Simulation summary

Task: estimate the r2SCAN meta-GGA result for an O vacancy with added F near the interface of amorphous Al2O3 on amorphous In3GaZn2O8 (0.6 Å into the amorphous In3GaZn2O8 from interface 2) (remark: one site in one model; a lower structure may be missing; not checked against measurements).
Answer: binding energy relative to interstitial F 5.9 Å into amorphous In3GaZn2O8, bound positive, Fermi level at the amorphous In3GaZn2O8 valence band edge 2.45 eV, fluorine binding energy with respect to interstitial F 5.9 Å into amorphous In3GaZn2O8 (positive = bound), Fermi level in the middle of the amorphous In3GaZn2O8 band gap 2.45 eV and binding energy (positive if bound) relative to interstitial F 5.9 Å into the amorphous In3GaZn2O8, Fermi level at the CBM of amorphous In3GaZn2O8 2.45 eV